DFT results

α-Bi2SeO5 (space group Aem2), neutral O vacancy (site 4 of 6), 32-atom cell, from the pure elements; PBEsol+D3(BJ) (remark: doubtful: it includes the strain energy of another functional's geometry); ΔEf: 2.13 eV
GeSi2N4 (space group P21/m), neutral V_{N} center (site 3 of 4), 28-atom host supercell, chemical potentials taken from the elemental phases; DFT-PBE (remark: doubtful: it includes the strain energy of another functional's geometry); ΔEf: 5.05 eV
Ga2PSb (space group P3m1), neutral Sb_{P} center, 36-atom host supercell, chemical potentials taken from the elemental phases; PBE+D3(BJ) (remark: doubtful: it includes the strain energy of another functional's geometry); ΔEf: 0.17 eV
LuCu4Al8 (space group Immm), neutral Lu-on-Cu antisite, 26-atom cell, from the pure elements; DFT-r2SCAN (remark: doubtful: it includes the strain energy of another functional's geometry); ΔEf: 2.20 eV
Ga4AlAs5 (space group R3m), neutral V_{Ga} center (site 1 of 4), 30-atom host supercell, chemical potentials taken from the elemental phases; MACE-MPA-0 (machine-learned potential); ΔEf: 2.47 eV
hcp Cu, neutral V_{Cu} center, (0001) biaxial strain ε = +2%, 36-atom cell, relative to the pure elements; DFT-r2SCAN (remark: doubtful: it includes the strain energy of another functional's geometry); ΔEf: 1.07 eV; vs observed: Cu (fcc, Fm-3m): vacancy formation energy = 1.27 eV (quenching)
TiPt7Si8 (space group Pm), neutral Ti_{Pt} center (site 3 of 7), 32-atom host supercell, chemical potentials taken from the elemental phases; SevenNet-l3i5 (machine-learned potential); ΔEf: 0.19 eV
Sn3Ge6Si (space group Cm), neutral V_{Sn} center (site 2 of 3), 30-atom host supercell, chemical potentials taken from the elemental phases; DFT-PBE; ΔEf: 1.79 eV
InAlPSb (space group R3m), neutral Al_{In} center, 28-atom host supercell, chemical potentials taken from the elemental phases; DFT (LDA); ΔEf: -0.57 eV
MnSO4 (space group Cmcm), neutral S interstitial, 36-atom cell, from the pure elements; DFT-PBE; ΔEf: 3.12 eV
TaMoSe4 (space group Cm), neutral V_{Se} center (site 2 of 4), 36-atom host supercell, chemical potentials taken from the elemental phases; DFT (LDA) (remark: doubtful: it includes the strain energy of another functional's geometry); ΔEf: 3.09 eV
Sn2Si3C4Ge (space group Cm), neutral Ge_{Sn} center (next to 3 C and 1 Ge), 30-atom host supercell, chemical potentials taken from the elemental phases; rSCAN (remark: doubtful: it includes the strain energy of another functional's geometry); ΔEf: -0.49 eV
TlCl (space group Fm-3m), neutral V_{Tl} center, Cl-rich limit, 32-atom supercell; DFT-PBE; ΔEf: 0.17 eV
NaMgF3 (space group Pnma), neutral V_{F} center (4-fold site), 40-atom host supercell, chemical potentials taken from the elemental phases; SevenNet-l3i5 (machine-learned potential); ΔEf: 5.56 eV
SrHfNi2Sb2 (space group R3m), neutral V_{Sr} center, 24-atom host supercell, chemical potentials taken from the elemental phases; DFT-PBE (remark: doubtful: it includes the strain energy of another functional's geometry); ΔEf: 2.04 eV
HfZrGe2O8 (space group I-4), neutral Hf_{Ge} center (site 1 of 2), 24-atom host supercell, chemical potentials taken from the elemental phases; DFT-PBEsol (remark: doubtful: it includes the strain energy of another functional's geometry); ΔEf: -5.71 eV
InGaNAs (space group R3m), neutral Ga_{In} center, 28-atom host supercell, chemical potentials taken from the elemental phases; DFT-PBE; ΔEf: 0.02 eV
CdZnS2 (space group P-4m2), neutral S vacancy, 32-atom cell, from the pure elements; PET-OMat-S (machine-learned potential); ΔEf: 2.60 eV
CoPt3Al6 (space group P3m1), neutral Co-on-Al antisite (site 4 of 6), 30-atom cell, from the pure elements; DFT-PBEsol; ΔEf: 2.39 eV
Al4PAs2Sb (space group P3m1), neutral V_{Al} center (next to 4 As), 32-atom host supercell, chemical potentials taken from the elemental phases; DFT (LDA) (remark: doubtful: it includes the strain energy of another functional's geometry); ΔEf: 3.68 eV
α-Ti, neutral C_{i} center, 36-atom host supercell, chemical potentials taken from the elemental phases; DFT (LDA) (remark: doubtful: it includes the strain energy of another functional's geometry); ΔEf: -2.04 eV
ScRu2 (space group P63/mmc), neutral Ru vacancy (site 2 of 2), 36-atom cell, Ru-rich; DFT-PBE; ΔEf: 2.50 eV
FeSi-type RuSi, neutral F_{i} center, Si-rich limit, 32-atom supercell; DFT-PBEsol; ΔEf: 2.03 eV
RuIr (space group P4/mmm), neutral Ru-on-Ir antisite, 32-atom cell, Ru-rich; PET-MAD-S 1.6 (machine-learned potential); ΔEf: 0.15 eV